| Formula | Symmetry | Method | Volume [Å³ per atom] |
|---|---|---|---|
| VCr3O6 | P-1, triclinic | r2SCAN+U | 9.8 |